Q: What does TPSSh give for Sb4SiSe7S (space group R3m) (remark: doubtful: it includes the strain energy of another functional's geometry)?
A: The energy of mixing from Sb4SiSe8 and Sb4SiS8 in the F-43m structure is -3.154 meV/atom.